alpha-rhombohedral B by DFT-LDA -> calculated band gap 1.58 eV; vs experimental value: B (β-rhombohedral, R-3m): band gap 1.56 eV (intrinsic, approximate)